Simulation summary

Formula  Space group  System  Theory  Result
Hf3TiNi4Ge4(112) surface  Pm  no spin  DFT (r2SCAN)  surface energy 2.04 J/m²
Zn2SiO4  R-3  -  DFT-PBEsol  bulk modulus 133 GPa
Ti4Ge2N7(0001) surface  R-3m  -  r²SCAN+rVV10  work function 5.38 eV
TaW2ReS8  Amm2  -  HSE06+D3  magnetic moment 0.00 μB per atom